hcp-Ru STGB (10-11)[1-210] with Zn solute, one solute atom per 0.66 nm² / RPBE (remark: only its sign in r2SCAN was checked against measurements) / Rice-Wang change in the work of separation per solute atom (negative if embrittling) (solute at its most stable site on either fracture surface): -0.96 eV